Computed values

one Si atom + pristine 1L-WS₂ (1H phase, no substrate)
functional: transition-state theory on r2SCAN+rVV10
remark: not checked against measurements; bonds of the sheet break open; the atom probably desorbs more easily than it passes; assumes that the spin changes freely; rough, by a factor of ten or more; no tunnelling
log₁₀ of the rate in s⁻¹ of crossing the membrane's permeation barrier from the landing site (T = 25 °C): -44.4
base-10 logarithm of the rate prefactor in s⁻¹ for passing through the sheet from the landing position, T = 25 °C: 11.0
log₁₀ of the rate in s⁻¹ of crossing the membrane's permeation barrier from the landing site (T = 400 °C): -13.4
base-10 logarithm of the rate prefactor in s⁻¹ for passing through the sheet from the landing position, T = 400 °C: 11.2

single H₂S molecule on freestanding graphene with a pore formed by removing two fused rings (ten carbons) and capping each of the 8 edge atoms with one H
functional: transition-state theory on r2SCAN+rVV10
remark: not checked against measurements; a lower path may be missing; rough, by a factor of ten or more; no tunnelling
log10 of the through-sheet barrier-crossing rate (s⁻¹ per pore, from the gas phase at 1 bar, 25 °C): -1.9
log10 of the permeation rate prefactor (s⁻¹ per pore, from the gas phase at 1 bar, 25 °C): 4.0
log10 of the through-sheet barrier-crossing rate (s⁻¹ per pore, from the gas phase at 1 bar, 400 °C): 2.2
log10 of the permeation rate prefactor (s⁻¹ per pore, from the gas phase at 1 bar, 400 °C): 4.8